First-principles data

| crystal | space group | system | functional | remark | result |
|---|---|---|---|---|---|
| CuAlBaAs<sub>2</sub> | I-4m2 | - | OFR2 | - | density of states within about 0.2 eV of the Fermi energy 0.076 states/eV per atom |
| Zr<sub>3</sub>HfCN<sub>3</sub> | Pm-3m | - | HSE06 | - | density of states within about 0.2 eV of the Fermi energy 0.222 states/eV per atom |
| InCuSn<sub>2</sub> | P4/mmm | - | r²SCAN | - | density of states within about 0.2 eV of the Fermi energy 0.420 states/eV per atom |
| Cu<sub>2</sub>YMg | Fm-3m | - | LDA | - | density of states within about 0.2 eV of the Fermi energy 0.781 states/eV per atom; mean Fermi speed 4.657 10⁵ m/s |
| Ti3Ru | Cmcm | - | r2SCAN+SOC | - | density of states within about 0.2 eV of the Fermi energy 0.877 states/eV per atom; relative energy vs. the Immm polymorph 44.26 meV/atom |
| fluorite-type Al<sub>2</sub>Pt | Fm-3m | -2.4% uniaxial strain along [001] | OFR2 | - | density of states within about 0.2 eV of the Fermi energy 0.394 states/eV per atom; mean Fermi speed 9.825 10⁵ m/s; E(ε) − E(0) 3.051 meV/atom; σ<sub>uniaxial</sub> (tensile > 0) -2.454 GPa |
| BaAg3In | I4mm | - | HSE06 | - | density of states within about 0.2 eV of the Fermi energy 0.357 states/eV per atom |
| In2Ga2P3Bi | R3m | - | r²SCAN | - | density of states within about 0.2 eV of the Fermi energy 0.053 states/eV per atom |
| InMn<sub>2</sub>P<sub>2</sub> | Cmmm | on the lattice of Mn2InB2 | BEEF-vdW | - | density of states within about 0.2 eV of the Fermi energy 0.550 states/eV per atom |
| Al<sub>2</sub>Zn<sub>2</sub>Ca | P4/nmm | - | LDA | doubtful | density of states within about 0.2 eV of the Fermi energy 0.326 states/eV per atom |
| Y<sub>2</sub>SiS | P4/mmm | - | PBEsol+SOC | - | density of states within about 0.2 eV of the Fermi energy 0.203 states/eV per atom; mean Fermi speed 5.567 10⁵ m/s |
| AlZn<sub>2</sub>YSi | Imm2 | - | HSEsol | - | density of states within about 0.2 eV of the Fermi energy 0.249 states/eV per atom |
| ZnAg<sub>3</sub> | Pm-3m | - | optB88-vdW | - | density of states within about 0.2 eV of the Fermi energy 0.278 states/eV per atom; mean Fermi speed 11.68 10⁵ m/s |
| NbMoTe4 | P-6m2 | - | LDA | - | density of states within about 0.2 eV of the Fermi energy 0.577 states/eV per atom |
| Sn<sub>3</sub>PdLa<sub>2</sub> | Cm | - | r2SCAN+SOC | - | density of states within about 0.2 eV of the Fermi energy 0.546 states/eV per atom |
| GaPtBa | P6<sub>3</sub>/mmc | on the lattice of SrPtGa | LDA (VWN) | - | density of states within about 0.2 eV of the Fermi energy 0.630 states/eV per atom |